Computed values

Within HSE, the neutral point defect Bi_Pt (11-fold site) in BiPt5Si [P4/mmm] (28-atom supercell, referenced to the pure elements) (remark: doubtful: it includes the strain energy of another functional's geometry) is found to have a formation enthalpy of 2.28 eV. C2NbTa [P-6m2] was studied in r²SCAN+rVV10 (remark: doubtful), where its DOS within ~0.4 eV of EF equals 0.365 states/eV per atom. C33O2Si35 [P1] (middle dopant–dopant configuration) was studied in GGA-PBEsol (remark: doubtful: the cell isn't fully relaxed), where its pair interaction energy E_int (negative values indicate attraction) equals 0.819 eV. Within HISS+SOC, the point defect Si_O in scheelite-type zirconium germanate (6.25% Si doping) is found to have a computed largest gap near EF of 3.112 eV and a computed E_gap (HOMO-LUMO) of 3.112 eV. Al3NiTi2 [P6_3/mmc] was studied in DFT-LDA, where its DOS within ~0.4 eV of EF equals 1.032 states/eV per atom and its largest single-site spin moment (m_max) equals 0.000 μ_B. Within rev-vdW-DF2, a free-standing 2D crystal of aluminum monotelluride [C2/m] (1 monolayer) is found to have an ionisation energy of 5.17 eV. the (100) La2MgP2 surface [P4/mbm] (11.5 Å slab) was studied in HSE12s, where its computed energy gap equals 0.00 eV. the (110) HfMoZnZr surface [P4mm] (9.5 Å slab) was studied in HSE (remark: doubtful: it includes the strain energy of another functional's geometry), where its surface energy equals 2.05 J m-2.